formula  symmetry  method  slope of ln(magnetic moment) vs. ln(volume)  bulk modulus [GPa]
Co2NiIrAl4  R-3m  r2SCAN meta-GGA  1.61  183
SrLaMnO4  No. 63  r2SCAN+U  0.22  146
YFeSi  P4/nmm  r2SCAN meta-GGA  0.27  95.1
Co3Al4  R-3m  r2SCAN meta-GGA  14.7  133